compound  symmetry  functional  bare intraband plasma frequency ħω_p [eV]  smallest eigenvalue of the unscreened plasma frequency tensor [eV]  lowest volume plasmon energy E_p [eV]  quasi-static Q_LSPR (−ε_1/ε_2) at 633 nm  solar absorptance α_s (opaque) [%]  visible light transmittance of a 10 nm film [%]
Ca3Pd4Si2  C2/m  DFT (r2SCAN)  4.20  1.54  11.74  0.74  39  47